## Mo3Se2S4 in No. 15, temperature: 600, bands: hse06, doping: 21
Boltzmann transport with scattering in proportion to the density of states (r²SCAN's bands fitted to HSE06's, with spin-orbit coupling) results
S (n-type, 10²¹ cm⁻³, 600 K, 1/τ ∝ DOS): -66 μV/K
p-type Seebeck coefficient S (p = 10²¹ cm⁻³, T = 600 K, τ⁻¹ ∝ DOS): 12 μV/K

## RbNbCl6 in No. 216, temperature: 600, doping: 21
scattering in proportion to the density of states in r²SCAN with spin-orbit coupling results
S (n-type, 10²¹ cm⁻³, 600 K, 1/τ ∝ DOS): -170 μV/K
p-type Seebeck coefficient S (p = 10²¹ cm⁻³, T = 600 K, τ⁻¹ ∝ DOS): 180 μV/K